Computed values

Crystal  Case  Functional  Remark  Hole optical mass from rigid-band filling of the pure host to the same carrier concentration [m0]  Unscreened free-carrier plasma energy from rigid emptying of the undoped host's valence bands to the same hole concentration [eV]
indium-doped SiGe (F-43m) with a dopant concentration of 8.7×10²⁰ atoms/cm³ (3.7% of the germanium replaced)  ordered alloy supercell, periodic charge-neutral doping, pristine r2SCAN lattice constants, SOC not included  HSE06 on r2SCAN geometries  this method missed its lab check  0.329  1.91